Task: estimate the DFT (r2SCAN) result for La2Zn2SbAsO2 in P4mm.
Answer: n-type DOS effective mass 0.32 m0, effective density of states for electrons at room temperature 4.5e+18 cm⁻³, energy of the next conduction band above the lowest one 0.79 eV, effective mass (holes) 0.37 m0, m_dh* 1.8 m0 and hole effective density of states (Nv) at room temperature 5.9e+19 cm⁻³

Q: What does r2SCAN+rVV10 give for C5H11N3S in P21/c?
A: The n-type DOS effective mass is 2.5 m0, the effective density of states for electrons at room temperature is 9.9e+19 cm⁻³, the energy of the next conduction band above the lowest one is 0.17 eV, the effective mass (holes) is 4.7 m0, the m_dh* is 6.4 m0 and the hole effective density of states (Nv) at room temperature is 4.1e+20 cm⁻³.

Q: What does DFT (r2SCAN) give for Li3CrH7 in Cm?
A: The n-type DOS effective mass is 3.0 m0, the effective density of states for electrons at room temperature is 1.3e+20 cm⁻³, the splitting between the lowest CB and the next like-spin CB is 0.22 eV, the effective mass (holes) is 38 m0, the m_dh* is 38 m0 and the hole effective density of states (Nv) at room temperature is 6e+21 cm⁻³.

Q: What does r2SCAN+rVV10 give for K3HBrCl in P21/m?
A: The n-type DOS effective mass is 1.6 m0, the effective density of states for electrons at room temperature is 4.9e+19 cm⁻³, the energy of the next conduction band above the lowest one is 0.70 eV, the effective mass (holes) is 8.1 m0, the m_dh* is 12 m0 and the hole effective density of states (Nv) at room temperature is 1e+21 cm⁻³.